{"formula": "Cr3Mg2NiS8", "sg": "R-3m", "xc": "r2SCAN", "worst-axis ρ0λ [×10⁻¹⁶ Ω m²]": 158, "transport spin polarization Pt [%]": -100}
{"formula": "C12H24Si3", "sg": "Fdd2", "xc": "r2SCAN+rVV10", "K0 [GPa]": 9}
{"formula": "GaSe6Y3", "sg": "Cmc2_1", "xc": "r2SCAN+rVV10", "electron DOS effective mass [mₑ]": 1.5, "effective density of states in the conduction band at 300 K [per cm³]": 4.5e+19, "splitting between the lowest and second-lowest conduction bands [eV]": 0.02, "effective mass of holes [mₑ]": 0.62, "hole density-of-states effective mass [mₑ]": 1.9, "NV (300 K) [per cm³]": 6.7e+19}
{"formula": "As3Pd2Sr3", "sg": "Cmcm", "xc": "r2SCAN+rVV10", "Sr 4d partial density of states at the Fermi level per eV per Sr atom": 0.14, "Pd 4d partial density of states at the Fermi level per eV per Pd atom": 0.27, "As 4s partial density of states at the Fermi level per eV per As atom": 0.007, "As 4p partial density of states at the Fermi level per eV per As atom": 0.37}